Calculated properties

Crystal	Space group	Case	Method	Result
MgTaIr2	Pmmm	-	HSE03+SOC	density of states within about 0.2 eV of the Fermi level 0.394 states/eV per atom; mean Fermi velocity 5.298 10⁵ m/s
LaAg2SnGe	I4mm	-	GGA-PBEsol	density of states within about 0.2 eV of the Fermi level 0.246 states/eV per atom; shear modulus (Hill average) 40.66 GPa; Young's modulus (Hill average) 105.2 GPa; elastic constant C11 132.1 GPa; elastic constant C12 52.03 GPa; elastic constant C13 66.55 GPa
PdNb2Se6	C2/m	keeping the PdNb2S6 lattice	optB88-vdW	density of states within about 0.2 eV of the Fermi level 0.223 states/eV per atom
famatinite Cu3SbS4	-	-	rev-vdW-DF2	density of states within about 0.2 eV of the Fermi level 0.198 states/eV per atom